First-principles data

Calculations on one H2 molecule in amorphous SiBCN with 8% H (modelled as Si28B24N54C8H10) (at one cell's lowest site, centred 2.53 Å from the nearest atom of the undisturbed glass, closest contact H to H 2.51 Å, at rest) with r2SCAN+rVV10 (remark: the glass is a bond-switching model; for the intact gas, which may also react with the glass) yield a guest harm. vib. freq. (highest, glass fixed) of 4320 cm^-1, a 2nd highest guest harmonic frequency in the frozen-host approximation of 310 cm^-1, a rigid-host harmonic frequency ω of guest mode 3 (in descending order of frequency) of 260 cm^-1 and a 4th largest harmonic wavenumber of the guest species with the host immobilized of 150 cm^-1.
Calculations on one H2O molecule in amorphous SiO2 (OH/Si = 1/6, modeled as Si36O75H6) (at rest in the lowest-energy site of one cell, centered 2.56 Å from the nearest atom of the pristine glass, shortest contact O–H 1.72 Å) with r2SCAN+rVV10 (remark: the glass is a bond-switching model) yield a 7th largest harmonic wavenumber of the guest species with the host immobilized of 200 cm^-1, a 8th largest harmonic wavenumber of the guest species with the host immobilized of 160 cm^-1 and a 9th largest harmonic wavenumber of the guest species with the host immobilized of 150 cm^-1.
Calculations on one He atom in porous organosilica glass (SiCOH) with Me/Si = 2/3 (simulation cell: Si27C18O45H54) (at the transition state in the bottleneck of one simulation cell, centered 2.55 Å from the nearest atom of the unperturbed glass, shortest contact He···H 2.63 Å) with r2SCAN+rVV10 (remark: the glass is a bond-switching model) yield a guest harm. vib. freq. (highest, glass fixed) of 100 cm^-1.
With r2SCAN+rVV10, we obtain for one H2O molecule in amorphous Si2N2O (at one cell's lowest site, centred 3.14 Å from the nearest atom of the undisturbed glass, closest contact H to N 2.48 Å, at rest) (remark: a learned potential made the glass; for the intact gas, which may also react with the glass) a guest harm. vib. freq. (highest, glass fixed) of 3820 cm^-1, a 2nd highest guest harmonic frequency in the frozen-host approximation of 3700 cm^-1, a rigid-host harmonic frequency ω of guest mode 3 (in descending order of frequency) of 1610 cm^-1, a 4th largest harmonic wavenumber of the guest species with the host immobilized of 350 cm^-1, a 5th largest harmonic wavenumber of the guest species with the host immobilized of 270 cm^-1 and a 6th largest harmonic wavenumber of the guest species with the host immobilized of 180 cm^-1.
With r2SCAN+rVV10, we obtain for one CO molecule in hydrogenated amorphous silicon nitride (SiN:H) with 20% H (modelled as Si44N62H26) (at one cell's bottleneck, in a ring of 9 Si and 9 N atoms, centred 1.87 Å from the nearest atom of the undisturbed glass, closest contact C to H 1.84 Å, at the transition state) (remark: the glass is a bond-switching model; for the intact gas, which may also react with the glass) a guest harm. vib. freq. (highest, glass fixed) of 2000 cm^-1, a 2nd highest guest harmonic frequency in the frozen-host approximation of 380 cm^-1, a rigid-host harmonic frequency ω of guest mode 3 (in descending order of frequency) of 310 cm^-1, a 4th largest harmonic wavenumber of the guest species with the host immobilized of 240 cm^-1 and a 5th largest harmonic wavenumber of the guest species with the host immobilized of 180 cm^-1.
With r2SCAN+rVV10, we obtain for one He atom in a-SiO2 (at rest in the lowest-energy site of one cell, centered 3.05 Å from the nearest atom of the pristine glass, shortest contact He–O 3.06 Å) (remark: a learned potential made the glass) a guest harm. vib. freq. (highest, glass fixed) of 120 cm^-1 and a 2nd highest guest harmonic frequency in the frozen-host approximation of 70 cm^-1.
With r2SCAN+rVV10, we obtain for one Ar atom in a-Al2SiO5 (at rest in the lowest-energy site of one cell, centered 2.91 Å from the nearest atom of the pristine glass, shortest contact Ar–O 3.00 Å) (remark: a learned potential made the glass; bonds of the glass change) a guest harm. vib. freq. (highest, glass fixed) of 110 cm^-1, a 2nd highest guest harmonic frequency in the frozen-host approximation of 70 cm^-1 and a rigid-host harmonic frequency ω of guest mode 3 (in descending order of frequency) of 60 cm^-1.
Calculations on one Ar atom in a-SiOCN containing 11 at.% H (Si40O40N18C10H14 cell) (saddle-point configuration at one model cell's migration bottleneck, inside a ring containing 7 Si, 2 N and 5 O, centre 1.81 Å from the nearest atom of the guest-free glass, minimum guest–host distance 2.50 Å (Ar–O)) with r2SCAN+rVV10 (remark: the glass is a bond-switching model) yield a guest harm. vib. freq. (highest, glass fixed) of 320 cm^-1 and a 2nd highest guest harmonic frequency in the frozen-host approximation of 190 cm^-1.